Ta3W (space group P4/mmm)
functional: r2SCAN, from the Fermi surface
average plasma frequency: 6.69 eV

Nb3Fe8Zn (space group P3m1)
functional: r2SCAN, from the Fermi surface
average plasma frequency: 1.50 eV